Computed values

[HSE06] zinc-blende InP (F-43m), Tc-on-In substitution, in its lowest form at each charge: formation energy change ΔE_form at the VBM for defect charge +2 and a +1.5% hydrostatic change in cell volume = 48 meV, strain-induced shift in formation energy for charge state q = +2 with E_F at the valence band maximum, uniaxial stress along [110], ε = +1% = 78 meV